Simulation summary

## AgBiS2 (Pnma)
hybrid DFT (HSE06) results
calculated Eg: 1.7 eV
experiment: AgBiS2 (phase not stated): optical gap = 0.9 eV (reflectivity)

## LaPd2In2 (P2_1/m)
MS2 results
calculated Eg: 0.0 eV